Simulation summary

Task: estimate the r2SCAN with HSE06 band edges result for Al on Si's site in BeAl2SiN4 [I-42m] (remark: further charges may be stable).
Answer: no. of unpaired e⁻ (charge 0) 1 and no. of unpaired e⁻ (charge -1) 0.00